Calculated properties

Q: What does DFT (PBEsol) give for Rb2SnF6 in P-3m1?
A: The density is 4.418 g/cm³, the mean distance to the nearest neighbour is 2.195 Å, the lattice constant a is 6.046 Å, the lattice constant c is 4.793 Å and the mean distance from the Rb site to its 12 nearest neighbours is 3.028 Å.

Q: What does DFT (PBE) give for PtRu2 in I4/mmm?
A: The density is 15.27 g/cm³, the mean distance to the nearest neighbour is 2.642 Å, the lattice constant a is 2.721 Å, the lattice constant c is 11.67 Å and the mean distance from the Ru site to its 12 nearest neighbours is 2.709 Å.

Measurements on CaH2 (distorted PbCl2 type, Pnma) find a density of 1.9 g/cm³.
Q: What does DFT (PBEsol) give for calcium hydride in Fm-3m?
A: The density is 1.808 g/cm³, the mean distance to the nearest neighbour is 2.324 Å, the lattice constant a is 5.368 Å and the shortest distance from Ca to another atom is 2.324 Å.

Q: What does DFT (PBE) give for BiPt4Li2AsO8 in P4mm?
A: The density is 9.501 g/cm³, the mean distance to the nearest neighbour is 2.008 Å, the lattice constant a is 6.923 Å, the lattice constant c is 4.398 Å and the mean distance from the Pt site to its 4 nearest neighbours is 2.036 Å.